First-principles data

r²SCAN+rVV10//PBE0-D3(BJ) predicts that the gas-phase reaction WO2F → WO2 + F has a reaction enthalpy Δ_rH at T = 298 K of 612.8 kJ/mol.
transition-state theory on rev-vdW-DF2//r²SCAN+rVV10 predicts that the reaction O-H* + Si(nPr)(OMe)3 → O-Si(nPr)(OMe)2* + MeOH (Si(nPr)(OMe)3 = trimethoxy(propyl)silane) on amorphous WO3 with an OH density of 4.1 nm⁻², as a model of native W oxide (1.46 nm² surface unit cell, gas-phase pressure of 10 Pa) (remark: this method missed its lab check on sticking probabilities; a higher saddle may lie on the way; an upper limit; no saddle was found; one patch of a glass that a learned potential made) has a log10(r_net / s⁻¹) per site at 150 °C, competing reactions neglected of 4.3, a log10(r_net / s⁻¹) per site at 250 °C, competing reactions neglected of 4.3, a log10(r_net / s⁻¹) per site at 350 °C, competing reactions neglected of 4.2 and a log10(r_net / s⁻¹) per site at 450 °C, competing reactions neglected of 4.2.
DD-RSH-CAM predicts that Rh on Mg's site in MgO [Fm-3m] has an emission FWHM at 300 K for hole capture in charge state 0 of 0.87 eV.
r2SCAN predicts that an O atom (bonded to 2 In and 2 Zn at 2.00 to 2.32 Å) in amorphous In-Zn-O with In:Zn = 1:1 (defect-free, melt-quenched sample 2) (remark: such values missed their lab check; a learned potential made the glass) has a C_Q(¹⁷O) of -2.45 MHz and an electric field gradient asymmetry parameter of 0.26.
PBE0-D3(BJ)/SMD//B3LYP-D4 with 12 explicit outer waters predicts that the formation of [Si(C2O4)2(OH)2]²⁻ and 2 H2O from [Si(C2O4)(OH)4]²⁻ and C2H2O4 in aqueous solution (ligand, in any protonation state: oxalate) (remark: not checked against measurements, and ωB97M-V/SMD's mean absolute error on binding constants is 1.8 log units) has a common logarithm of the reaction equilibrium constant at 25 °C of 13.1.
ωB97M-V//r²SCAN+rVV10 predicts that the reaction O-H* + Hf(NEt2)4 → O-Hf(NEt2)3* + HNEt2 (first ligand exchange) on α-Al2O3(0001), hydroxylated, 15.3 bridging OH groups/nm² (lateral cell area of 1.37 nm²) (remark: not checked against measurements) has a pre-reaction adsorption energy, negative when bound of -1.32 eV, a reaction energy ΔE, separated reactants → separated products, at the most favorable site found of -2.20 eV and an energy of reaction from isolated reactants to adsorbed products, before any product desorbs of -0.66 eV.
B3LYP-D4/C-PCM with no outer waters predicts that the aqueous [Fe(C5H5N)(H2O)5]³⁺ ion (octahedral, sextet, ligand bound by 1 ring N; ligand, in any protonation state: pyridine) has an O–H bond length for the most positively charged H of 0.974 Å, a zero-point vibrational energy of 564.6 kJ/mol and a coordination number of the Fe center of 6.
r²SCAN+rVV10 gives t-phase (P42/nmc) Hf0.5Zr0.5O2 with Y and Ti dopants on 6.25% and 3.12% of the cation sites and compensating vacancies on 1.56% of the O sublattice (stress-free, Zr15Hf14Y2TiO63 SQS supercell, one configuration) (remark: not checked against measurements) an average high-frequency dielectric constant ε_∞ of 4.91.
scalar-relativistic CCSD(T) predicts that an isolated pair of neutral Co and Rb atoms (lowest electronic state found, spin-unrestricted) (remark: unlike r2SCAN's) has a number of excess majority-spin electrons at a distance of 0.5 Å of 0.00.
PBEsol on rescaled r²SCAN geometries predicts that fluorine trapped by the iridium vacancy in AlIr [Pm-3m, cubic] (remark: not checked against measurements; the real crystal is probably full of vacancies, unlike this ideal one) has a log10 of the vacancy concentration per host atom required to trap 50% of the F at 100 °C of -49.8, a log10 of the vacancy concentration per host atom required to trap 50% of the F at 400 °C of -28.1 and a log10 of the vacancy concentration per host atom required to trap 50% of the F at 800 °C of -18.0.
r²SCAN with semicore states predicts that the 96 O atoms in low-density amorphous InGaZnO4 (4.75 g/cm³) (defect-free, melt-quenched sample 5) (remark: such values missed their lab check; a learned potential made the glass) has a ¹⁷O C_Q magnitude averaged over all sites of 3.96 MHz, a site-averaged magnitude of the ¹⁷O NMR quadrupolar coupling C_Q (66 sites with 3 metal atoms in the first coordination shell) of 4.65 MHz and a site-averaged magnitude of the ¹⁷O NMR quadrupolar coupling C_Q (30 sites with 4 metal atoms in the first coordination shell) of 2.43 MHz.
ωB97X-D3(BJ) gives the transition state of the gas-phase ligand exchange AlCl3 + SiH2I2 → AlCl2I + SiH2ClI (singlet path) a Si-Cl distance (forming bond) of 2.35 Å and a Si–Cl Mayer bond order (forming bond) of 0.64.
ωB97M-V with measured sublimation enthalpies gives the reaction MoO2(acac)2(g) + 15/16 (CH3)3CNH2(g) → Mo(s) + 19/8 CH3CCC(CH3)O(g) + 15/16 CH3CN(g) + 29/8 H2O(g) (acac: acetylacetonate) (remark: this method missed its lab check) a heat of reaction at 298 K (ΔH) of 5.95 eV.
ωB97M(2) with measured sublimation enthalpies and rev-vdW-DF2's formation energy of the solid gives the reaction Ni(CH2CHCH2)Cp(g) + 3 AlH3(N(CH3)3)(g) → NiAl3(s) + 3/2 CpH(g) + 3 N(CH3)3(g) + 4 H2(g) + 1/2 CH4(g) (remark: the same calculation in ωB97M-V missed its lab check) a heat of reaction at 298 K (ΔH) of -0.59 eV.
r2SCAN predicts that an O atom (bonded to 3 Ga at 1.90 to 1.95 Å) in amorphous Ga-Zn-O with Ga:Zn = 1:1 (defect-free, melt-quenched sample 2) (remark: such values missed their lab check; a learned potential made the glass) has a C_Q(¹⁷O) of 6.07 MHz and an electric field gradient asymmetry parameter of 0.38.
HSE06 gives Rh on Si's site in diamond cubic Si [Fd-3m] (in its lowest form at each charge) (remark: the spin is unsure) an algebraically smallest eigenvalue of P_ij, the elastic dipole tensor, in the -1 charge state with E_F at the valence-band edge (positive if the crystal expands) of -9.9 eV, an elastic dipole tensor, middle principal component, q = -1, E_F at VBM, positive if the defect expands the lattice of -8.3 eV and a largest principal value of the elastic dipole tensor in charge state -1 with the Fermi level at the VBM (positive for lattice expansion) of 7.5 eV.
rev-vdW-DF2//r²SCAN+rVV10 predicts that the reaction Hf(NEtMe)4 → C12H31HfN4* + H* (by C-H scission; Hf(NEtMe)4 = tetrakis(ethylmethylamido)hafnium) at a full inhibitor layer of acetic acid (bound by AcOH → C2H3O2* + ½ H2; 7.4 per nm²), less one molecule per cell, on bare (110) face of tungsten (slab cell with a surface area of 1.48 nm²) (remark: not checked against measurements; an unconfirmed saddle) has a saddle-point energy relative to the isolated reactants of 1.60 eV, an activation energy from the adsorbed state of 2.08 eV and a TS energy on the inhibited surface relative to that on the uninhibited surface, each at its best site of 4.42 eV.
optB88-vdW on rev-vdW-DF2 geometries gives an ordered monolayer of the thiol C12H10S (R-SH → RS* + ½ H2, R = biphenyl-4-yl) on unfunctionalized TiN(100) (Γ = 3.2 molecules nm⁻², 2/cell) (remark: not checked against measurements) a per-molecule reaction energy ΔE_r (from the uncoated surface and gaseous reactant, ΔE_r < 0 favorable) of -2.38 eV.
PBEsol on r²SCAN+rVV10 geometries predicts that aluminum substituted on the hafnium site at the 180° domain wall on (010) in ferroelectric Pca2_1 Hf0.5Zr0.5O2 (with the tetragonal pattern kept and the polar layers in register, cations ordered in planes that alternate along c, at +1% biaxial strain across the polar axis, charge -1, defect at (0, 0, 0) of the non-polar parent's cell, one defect per 53 Å² of wall, wall moving with oxygen staying in its cation tetrahedron) (remark: not checked against measurements) has an intrinsic domain-wall motion barrier (no defect) for the same wall area of 0.179 eV.
B2GP-PLYP-D3(BJ)//ωB97X-D3(BJ) gives gaseous ZnCl2(AsH3) (name: (arsine)dichlorozinc) (remark: not checked against measurements; DFT may falsely share the charge between the ion's pieces) an adiabatic ionization energy (AIE) with the cation as a loose complex of fragments of 9.43 eV.
HSE06 + Boltzmann transport with a constant mean free path predicts that CuHfSi [Pnma, orthorhombic] (r²SCAN geometry, b < a < c setting) (remark: the same calculation in r2SCAN missed its lab check) has an apparent carrier conc. n_Hall at 295 K (from magnitude of avg. R_H) of 2.24 ×10²² cm⁻³ and a 295 K Hall mobility per nm of MFP of 1.47 cm2/V·s.
RPBE on rescaled r²SCAN geometries gives the Zn-N pair (Zn on Cu's site and interstitial N) in Cu [Fm-3m] (108-site supercell, 4.02 Å apart, sharing 1 host neighbour, N beside 6 Cu) (remark: not checked against measurements) a binding energy E_b (positive values indicate an attractive interaction) of 0.008 eV.
r2SCAN gives fcc Ag(111) with 4.3 O atoms per nm², deposited at random and annealed (mean of 2 samples, 117 Å² surface cell) (remark: not checked against measurements; some of the deposited atoms didn't stay) a share of surface-reflected electrons that conserve k∥ of 0.29 and a proportion of electrons scattered into another band on reflection of 0.00.
HSE06 gives interstitial C (C_{i}) in beta-silicon nitride (charge -1, spin 1/2, about Cs symmetry, nucleus: N with 1 C at 1.47 Å and 1 Si at 1.90 Å, part of the defect and with the most spin) a nitrogen-14 hyperfine interaction tensor eigenvalue closest to zero of -12.8 MHz, a ¹⁴N HFC principal value A_ii (second largest in magnitude) of -14.5 MHz, a principal ¹⁴N hyperfine coupling constant of largest magnitude of 105 MHz and a core polarisation term of the ¹⁴N isotropic HFCC of -39.8 MHz.
r²SCAN+rVV10 gives one Co atom on free-standing pristine monolayer GaSe (at the transition state for passing through) an energy required to deform the sheet of 2.34 eV.
transition-state theory on r²SCAN+rVV10 predicts that dichlorobis(cyclopentadienyl)hafnium adsorbed on amorphous Ta2O5 surface bearing 4.7 OH groups per nm² (1.27 nm² surface unit cell, gas-phase pressure of 10 Pa) (remark: not checked against measurements; one patch of a glass that a learned potential made; the slab has a lower form) has a common logarithm of the fraction of sites occupied by the intact molecule at equilibrium at 250 °C, disregarding reactions of -1.1.
r²SCAN with HSE06 band edges predicts that interstitial Na in cubic BAs [F-43m] (with the pure elements as reservoirs) (remark: a lower state may be missing; not checked against measurements) has a defect formation energy at mid-gap of 4.00 eV and a most stable charge state with the Fermi level at midgap of 1 e.
r²SCAN+rVV10 gives m-HfO2(-111), initially bare, θ(HCl) = 6.9 nm⁻² (A = 1.31 nm² per surface cell) (remark: a rebuilt layer, which a real surface needn't reach; from a provisional projection) an initial-state average ICOHP of the back bonds to Hf left unbroken, for surface O that gains 1 added H neighbours of -4.46 eV and a bond-averaged ICOHP for intact back bonds from surface O with 1 added H to neighboring Hf, after modification of -3.38 eV.
PBEsol predicts that an As-on-In substitution (As_{In}) in indium nitride (in the q = +2 charge state) has a minimum arsenic–nitrogen separation r_min of 1.87 Å and an As–N distance (2nd to 4th nearest N atoms) of 1.87 Å.
B2GP-PLYP-D3(BJ)//ωB97X-D3(BJ) gives gaseous Al(OMe)3 (name: trimethoxoaluminium) (remark: not checked against measurements; the ion is at best metastable) an adiabatic electron affinity of 0.02 eV and a vertical detachment energy of the anion of 1.15 eV.
ωB97M-V//ωB97X-D3(BJ) predicts that the Cl-loss channel forming CoCl2⁻ in DEA to gaseous CoCl3 (remark: not checked against measurements) has an E_th (thermochemical, 0 K) of -0.92 eV.
PW6B95-D3(BJ)//ωB97X-D3(BJ) gives gas-phase ligand exchange between AlH(CH3)2 and SiH2Cl2 to form AlH(CH3)Cl and SiH2ClCH3 (remark: not checked against measurements) an enthalpy of the singlet transition state relative to the separated reactants at 298 K of 52.7 kJ/mol.